(001)-oriented Ca3Zn3Al surface (space group Cmcm), terminated by CaZn over Ca and, on the other side, terminated by Ca over Zn; r2SCAN; mean surface energy 0.76 J/m²; mean tensile surface stress averaged over directions 0.5 N/m
(001)-oriented NaFeF3 surface (space group Cmcm), terminated by NaF over F and, on the other side, terminated by F over Fe; r2SCAN+U; mean surface energy 0.56 J/m²; filled surface states above valence top 0.24 eV; empty surface states below conduction bottom 0.26 eV; mean tensile surface stress averaged over directions -0.2 N/m
La2Ni5C3 (space group P4/mbm), (001) surface, ending in La2Ni over Ni4C3 and, on the other side, ending in Ni4C3 over La2Ni; r2SCAN; mean surface energy 1.59 J/m²; mean tensile surface stress averaged over directions 1.8 N/m
L12 ZrIr3 (space group Pm-3m), (100) surface, ending in ZrIr over 2 Ir and, on the other side, ending in 2 Ir over ZrIr; r2SCAN; mean surface energy 3.09 J/m²; mean tensile surface stress averaged over directions 2.8 N/m
(101)-oriented Pd5GaP surface (space group P4/mmm), terminated by Pd over Pd and Pd and, on the other side, terminated by Pd over Pd and GaP; r2SCAN; mean surface energy 1.48 J/m²; mean tensile surface stress averaged over directions 1.9 N/m
(001)-oriented ordered ZnSn0.5Si0.5P2 surface (space group I-4), terminated by a half-occupied layer of P over ZnSi and, on the other side, terminated by a half-occupied layer of P over ZnSn; r2SCAN; mean surface energy 1.06 J/m²; filled surface states above valence top 0.20 eV; empty surface states below conduction bottom 0.51 eV; mean tensile surface stress averaged over directions 1.2 N/m
(311)-oriented Sr2YbReO6 surface (space group Fm-3m), terminated by Sr (out of SrO2) over O, Yb, O, SrO2 and Re and, on the other side, terminated by 2 O (out of SrO2) over Re; r2SCAN; mean surface energy 1.18 J/m²; mean tensile surface stress averaged over directions 0.3 N/m
Ti3Mn2RuSi3 (space group Amm2), (131) surface, ending in MnSi over Ti and, on the other side, ending in 2 Si over 2 Ti; r2SCAN; mean surface energy 2.07 J/m²; mean tensile surface stress averaged over directions 0.6 N/m
(0001)-oriented NiCr3(SO4)6 surface (space group R3), terminated by Cr over 3 O and, on the other side, terminated by Ni over 3 O; r2SCAN; mean surface energy 0.95 J/m²; mean tensile surface stress averaged over directions -0.4 N/m
Mo3B2 (space group P4/mbm), (110) surface, ending in Mo over 2 Mo and, on the other side, ending in B over Mo2B2; r2SCAN; mean surface energy 3.20 J/m²; mean tensile surface stress averaged over directions 4.6 N/m
(210)-oriented PbSn3Te4 surface (space group Pm-3m), terminated by Sn2Te2 over PbSnTe2 and, on the other side, terminated by PbSnTe2 over Sn2Te2; r2SCAN+rVV10; mean surface energy 0.39 J/m²; mean tensile surface stress averaged over directions -0.1 N/m
Mn13Si3 (space group P4mm), (001) surface, ending in 4 Mn over Mn2Si and, on the other side, ending in Mn over 2 Si, Mn, 4 Mn and Mn; r2SCAN; mean surface energy 1.85 J/m²; mean tensile surface stress averaged over directions 0.6 N/m
(001)-oriented BaRhIn3 surface (space group Cmmm), terminated by Ba2Rh2In over 5 In and, on the other side, terminated by 5 In over Ba2Rh2In; r2SCAN; mean surface energy 0.97 J/m²; mean tensile surface stress averaged over directions 1.2 N/m
(110)-oriented BiIn2S4 surface (space group Imma), terminated by a half-occupied layer of S over BiInS2 and, on the other side, terminated by a half-occupied layer of S over In; r2SCAN+rVV10; mean surface energy 0.35 J/m²; mean tensile surface stress averaged over directions 0.7 N/m
(110)-oriented WRu3 surface (space group Pm-3m), terminated by 2 Ru over WRu and, on the other side, terminated by WRu over 2 Ru; r2SCAN; mean surface energy 3.05 J/m²; mean tensile surface stress averaged over directions 2.5 N/m
Pd3CuAl4 (space group R3), (01-12) surface, ending in Al over PdAl and Pd and, on the other side, ending in Al over PdAl and Cu; r2SCAN; mean surface energy 1.77 J/m²; mean tensile surface stress averaged over directions 1.8 N/m
La11Y5O24 (space group C2), (011) surface, ending in 3 O over 3 O and O and, on the other side, ending in 3 O over 3 O and 6 O; r2SCAN; mean surface energy 0.80 J/m²; filled surface states above valence top 0.37 eV; mean tensile surface stress averaged over directions 0.4 N/m
(10-10)-oriented ThAuSi surface (space group P-6m2), terminated by Au over Si and, on the other side, terminated by Th over Si; r2SCAN; mean surface energy 1.65 J/m²; mean tensile surface stress averaged over directions 0.2 N/m
Ti3Fe2Ga3 (space group P-62m), (11-20) surface, ending in 2 Ti over Ga and, on the other side, ending in Ti over 2 Fe; r2SCAN; mean surface energy 1.74 J/m²; mean tensile surface stress averaged over directions 1.2 N/m
β-Fe2O(PO4), (101) surface, terminated by a half-occupied layer of Fe over O; r2SCAN; mean surface energy 1.30 J/m²; mean tensile surface stress averaged over directions -0.1 N/m
(103)-oriented TaAs surface (space group I4_1md), terminated by Ta over TaAs and, on the other side, terminated by As over TaAs; r2SCAN; mean surface energy 1.86 J/m²; mean tensile surface stress averaged over directions 3.0 N/m
CaAu3Al7 (space group R-3c), (11-23) surface, ending in Ca over Al and, on the other side, ending in Al over Al and 2 Al; r2SCAN; mean surface energy 1.14 J/m²; mean tensile surface stress averaged over directions 1.0 N/m
SrAu3Ge (space group P4/nmm), (001) surface, ending in Au over 2 Sr and, on the other side, ending in Ge over 4 Au; r2SCAN; mean surface energy 0.79 J/m²; mean tensile surface stress averaged over directions 0.1 N/m
(101)-oriented Ta5B2P surface (space group I4/mcm), terminated by Ta over P and, on the other side, terminated by B over Ta; r2SCAN; mean surface energy 3.35 J/m²; mean tensile surface stress averaged over directions 3.2 N/m
(101)-oriented MgPd5Te surface (space group P4/mmm), terminated by Pd over Pd and MgTe and, on the other side, terminated by Pd over Pd and Pd; r2SCAN; mean surface energy 1.29 J/m²; mean tensile surface stress averaged over directions 0.6 N/m
(010)-oriented Au3SnP7 surface (space group P2_1/m), terminated by AuSnP over Au and, on the other side, terminated by Au over 2 P; r2SCAN; mean surface energy 0.78 J/m²; mean tensile surface stress averaged over directions -0.1 N/m
(001)-oriented CaP4 surface (space group P2_1/c), terminated by Ca over P and, on the other side, terminated by P over P and P; r2SCAN; mean surface energy 0.78 J/m²; mean tensile surface stress averaged over directions -0.7 N/m
(110)-oriented PrRu4Sb12 surface (space group Im-3), terminated by Sb over 2 Sb and, on the other side, terminated by 2 Sb over Ru2Sb2; r2SCAN; mean surface energy 1.03 J/m²; mean tensile surface stress averaged over directions 0.2 N/m
(10-11)-oriented Sr6Rh5O15 surface (space group R32), terminated by 2 O over Sr and, on the other side, terminated by O over SrRh; r2SCAN; mean surface energy 1.23 J/m²; mean tensile surface stress averaged over directions 1.0 N/m
(120)-oriented Ga(NH3)F3 surface (space group Aem2), terminated by a half-occupied layer of H4F2 over N; r2SCAN+rVV10; mean surface energy 0.69 J/m²; filled surface states above valence top 0.78 eV; mean tensile surface stress averaged over directions 0.1 N/m
(001)-oriented BaRhGe3 surface (space group I4mm), terminated by a half-occupied layer of Ba over Ge and, on the other side, terminated by a half-occupied layer of Ba over Rh; r2SCAN; mean surface energy 1.00 J/m²; mean tensile surface stress averaged over directions 1.0 N/m
(111)-oriented C15 NbCo2 surface (space group Fd-3m), terminated by 3 Co over Nb and, on the other side, terminated by Nb over Co; r2SCAN; mean surface energy 2.83 J/m²; mean tensile surface stress averaged over directions 2.3 N/m